First-principles data

Task: estimate the r²SCAN result for ordered AlAs0.375Sb0.625 (R3m, rhombohedral) (R3m atomic arrangement with 25% mixed pairs).
Answer: formation energy from the elements -0.4 eV atom⁻¹

Task: estimate the evGW@r2SCAN result for Ag3 Bi2 Na3 (R-3m, rhombohedral).
Answer: calculated Eg^dir 0.695 eV and median energy of optical transitions 2.003 eV

Task: estimate the HSE06+D3 result for S1 Se1 Si1 (P2_1/c, monoclinic).
Answer: shortest S nearest-neighbour distance 2.130 Å and d_max from S to its first coordination shell 2.133 Å

Task: estimate the CHGNet 0.3.0 (machine-learned potential) result for Sr2LaWO6 (C2/m) (-0.5% biaxial strain in the (001) plane).
Answer: V/N 15 Å3/atom

Q: What does MACE-MPA-0 (machine-learned potential) give for Co1 Ni1 Rh1 V1 (Pmmm, orthorhombic)?
A: The modulus of rigidity (Hill average) is 136.9 GPa, the VRH Young's modulus is 345.3 GPa, the Poisson's ratio (Hill) is 0.261, the longitudinal sound velocity vl (polycrystalline) is 6.777 km/s, the polycrystalline transverse sound velocity is 3.852 km/s and the Debye temperature (elastic) is 553.5 K.

Q: What does PBEsol give for In1 Ni1 (Cmmm, orthorhombic) (9 GPa)?
A: The calculated electronic band gap is 0.0 eV.

Q: What does RPA@r2SCAN give for K1 Sb1 Se1 Te1 (R3m, rhombohedral)?
A: The formation energy from the elements is -0.7 eV atom⁻¹.

Q: What does CHGNet 0.3.0 (machine-learned potential) give for Ag5Pd3Al (Imm2) (+2.4% biaxial strain in the (010) plane)?
A: The V/N is 17 Å3/atom.

Q: What does B3PW91 give for La2 O6 Sc1 Y1 (P-6m2, hexagonal) ([0001] axis strained uniaxially by -2%)?
A: The calculated Eg^dir is 3.413 eV.

Task: estimate the r²SCAN result for Ba3 Ge3 Pb2 Sn1 Sr3 (C2, monoclinic).
Answer: bulk modulus K 33 GPa

Q: What does SCAN+rVV10 give for Ir1 Li1 Si1 Ti1 (F-43m, cubic)?
A: The formation energy from the elements is -1.0 eV atom⁻¹.

Q: What does optPBE-vdW give for Co2 Fe1 Sn1 (P4/mmm, tetragonal)?
A: The calculated electronic band gap is 0.0 eV.

Q: What does r²SCAN give for Ba2 Ca1 Nb1 S6 (C2/m, monoclinic) (4 GPa)?
A: The V/N is 24 Å3/atom.

Q: What does r2SCAN0 give for Ga3 Ge2 Nb1 O14 Sr3 (P321, trigonal)?
A: The calculated Eg^dir is 6.423 eV.

Q: What does PBEsol give for Fe2 O1 Y1 (Imma, orthorhombic)?
A: The V/N is 14 Å3/atom.

Task: estimate the MGGAC result for Cu1 In1 Pd1 Zr1 (F-43m, cubic).
Answer: density of states N(E) averaged over approximately EF ± 0.2 eV 0.364 states/eV per atom and average vF 4.923 10⁵ m/s